Cu2InAlSe4 [I-4], (001) biaxial strain, ε = +0.75%; SevenNet-l3i5+D3(BJ) (machine-learned potential) (remark: without LO-TO splitting); top optical phonon: 345 cm-1
Au2InAlTe4 [I-4]; PET-OMat-S+D3(BJ) (machine-learned potential) (remark: without LO-TO splitting); top optical phonon: 293 cm-1
Y4Ru3In [P4/mmm]; PBEsol (remark: without LO-TO splitting); top optical phonon: 206 cm-1
LaSbO4 [Cmmm]; PET-OMAD-S (machine-learned potential) (remark: without LO-TO splitting); top optical phonon: 695 cm-1